DFT results

We ran HSE06@PBE on a two-dimensional crystal of Bi$_{2}$Te$_{2}$Se (R$\bar{3}$m) (thickness of 2 layers) and found that its computed minimum direct band gap is 0.823 eV. When Bi2Te2Se (R-3m) is measured, the band gap is 0.3 eV (n-type).